| Crystal | Case | Functional | Remark | Result |
|---|---|---|---|---|
| amorphous SiO2 with a surface Si-CH3 density of 4.1 nm⁻² | O atom (in CH2O2; bonded to C, and to Si of the surface) of reacted HCOOH (turned into C2H5O2 (with CH3 from the slab, on Si)), surface concentration Γ = 0.69 nm⁻² | HSE06 ΔSCF on r2SCAN+rVV10 geometries | its lab check passed, but had no case like this; one small patch, and a learned potential made the glass; other products may be lower | O 1s XPS peak position on a binding-energy scale zeroed at the adsorbate-free surface's vacuum level and calibrated with one measured line 537.40 eV; ΔE_B(O 1s) relative to the substrate line 0.12 eV |
| bare amorphous Al2O3 | surface O atom (bonded to H and 2 Al; level with the adsorbate-free surface's top heavy atom) beside reacted H2S (split into SH (on Al) and H (on O)), coverage 0.90 per nm² | r2SCAN ΔSCF on r2SCAN+rVV10 geometries | its lab check passed, but had no case like this; one small patch, and a learned potential made the glass; other products may be lower | O 1s XPS peak position on a binding-energy scale zeroed at the adsorbate-free surface's vacuum level and calibrated with one measured line 538.90 eV; ΔE_B(O 1s) relative to the substrate line 2.03 eV; initial-state term of ΔE_B(O 1s) relative to the substrate line 1.20 eV; relaxation contribution to the O 1s chemical shift with respect to the substrate peak 0.83 eV |
| amorphous HfO2 surface at a coverage of 6.7 OH per nm² | surface O atom (bonded to 2 H and Hf; donating an H bond to O; 1.1 Å below the adsorbate-free surface's top heavy atom) beside reacted MoOCl4 (split into Cl3MoO (on O) and Cl (on Hf)), surface concentration Γ = 0.84 nm⁻² | PBEsol ΔSCF on r2SCAN+rVV10 geometries | its lab check passed, but had no case like this; one small patch, and a learned potential made the glass; other products may be lower | O 1s XPS peak position on a binding-energy scale zeroed at the adsorbate-free surface's vacuum level and calibrated with one measured line 538.27 eV; ΔE_B(O 1s) relative to the substrate line 3.76 eV |
| Si-terminated (0001) surface of 4H-SiC with one hydrogen atom adsorbed on each terminal Si | O atom (in H2O, which has no bond to the surface; bonded to 2 H; accepting an H bond from O) of reacted H2O2 (split into OH (with H from the slab, on Si) and H2O (with no bond to the surface)), surface concentration Γ = 1.02 nm⁻² | PBEsol ΔSCF on r2SCAN+rVV10 geometries | other products may be lower | O 1s XPS peak position on a binding-energy scale zeroed at the adsorbate-free surface's vacuum level and calibrated with one measured line 539.20 eV |